PBE+SOC run on rock-salt KF finished: theoretical minimum direct energy gap = 6.241 eV; vs experiment: band gap = 11.0 eV (NaCl structure, approximate value)
DFT-LDA run on InVO4 (Cmcm, orthorhombic) finished: theoretical minimum direct energy gap = 3.223 eV
LAK run on cubic Ag2O (Pn-3m, cubic), -2.4% biaxial strain in the (001) plane, other dimensions held finished: theoretical minimum direct energy gap = 0.410 eV; vs experiment: unstrained Ag2O (Pn-3m): band gap = 1.2 eV (approximate value)
PBEsol+D3 run on In2AlN3 (Cmc21, orthorhombic) finished: theoretical minimum direct energy gap = 0.751 eV